{"formula": "Ge2Sc2Te5", "sg": "P-3m1, no. 164", "xc": "r2SCAN", "calculated E_g^dir [eV]": 0.737}